{"formula": "CaHf5Pd", "sg": "P21/m", "xc": "r2SCAN", "remark": "the magnetic order is undecided", "net moment [μB per atom]": 0.03}
{"formula": "Sc2MoN4", "sg": "P63mc", "xc": "r2SCAN", "density [g/cm³]": 4.57, "cohesive energy [eV/atom]": 6.04}
{"formula": "AuScHfO5", "sg": "P21", "xc": "r2SCAN", "energy of formation [eV per atom]": -2.66}
{"formula": "MoSiO5", "sg": "Pnma", "xc": "r²SCAN+rVV10", "volume [Å³ per atom]": 12.8}
{"formula": "YMn2AlC", "sg": "Cmcm", "xc": "r2SCAN", "energy of formation [eV per atom]": -0.27}
{"formula": "NaCaNb3W3O18", "sg": "P-3m1", "xc": "r2SCAN", "volume [Å³ per atom]": 13.5}
{"formula": "TiVO4", "sg": "C2221", "xc": "r²SCAN+U", "volume [Å³ per atom]": 11.2}
{"formula": "Hf3In2Ga", "sg": "P4/mmm", "xc": "r2SCAN", "net moment [μB per atom]": 0.00}
{"formula": "Fe2W2O9", "sg": "Cmc21", "xc": "r²SCAN+U", "largest atomic moment [μB]": 3.68, "magnetisation [T]": 0.00, "lead of parallel spins over the best other order [meV per magnetic atom]": -173}
{"formula": "AgGeF3", "sg": "P3", "xc": "r2SCAN", "density [g/cm³]": 5.45, "energy above competing phases [meV/atom]": 39, "cohesive energy [eV/atom]": 3.79, "states at Fermi level [per eV per atom]": 0.05}
{"formula": "Ra2ThO4", "sg": "Pbca", "xc": "HSE06", "volume [Å³ per atom]": 20.8}
{"formula": "RbSmGaH7", "sg": "P-1", "xc": "r2SCAN", "remark": "4f levels left out", "calculated band gap [eV]": 2.03}
{"formula": "potassium metavanadate (KVO3)", "sg": "Pbcm", "xc": "derived from r²SCAN and from the RPA on formation and cohesion (on r²SCAN's orbitals)", "disagreement between the RPA's formation energy and the functional's [eV per atom]": 0.13}
{"formula": "TcAl2", "sg": "I4/mmm", "xc": "r2SCAN", "largest atomic moment [μB]": 0.51, "magnetisation [T]": 0.22, "size of the spin polarisation at Fermi level [%]": 50, "lead of parallel spins over the best other order [meV per magnetic atom]": 4}
{"formula": "CaBiFeO4", "sg": "Pca21", "xc": "r²SCAN+U", "energy of formation [eV per atom]": -2.02}
{"formula": "FeScGeSe5", "sg": "Pmn21", "xc": "r²SCAN+rVV10", "energy of formation [eV per atom]": -0.79}